Calculated properties

r2SCAN+rVV10 predicts that the (110) surface of MgCd2Te2S in Cmc21 has a surface energy per unit area of 0.41 J m-2.